First-principles data

| Formula | Symmetry | Method | Result |
|---|---|---|---|
| Ga2AlAsSe3 | Cm | r2SCAN+rVV10 | C11 96.9 GPa; C12 12.9 GPa; C13 21.6 GPa; C22 112 GPa; C23 28.8 GPa; C33 89.7 GPa |
| double perovskite La2MnO6Zn | - | HSE06 | computed energy band gap 3.5 eV |
| Ta4AlC2 | Cmcm | r²SCAN | B0 240 GPa |
| trigonal Cr3I7Se | P3m1 | r2SCAN+U+rVV10 | energy above the convex hull 28 meV/atom; volumetric mass density 5.38 g/cc; DFT+SOC formation energy -0.547 eV per atom |